Formula & Space group & Case & Functional & Remark & Electron affinity (EA) [eV] \\
\hline
WMo2S2Se4 & Cm & 2D sheet, 2 layers & HSE06@PBE & doubtful & 3.52 \\
gallium aluminum arsenide (GaAl2As3) & Imm2 & (010)-oriented surface, 12.1 Å film & DFT (r2SCAN) & - & 4.14 \\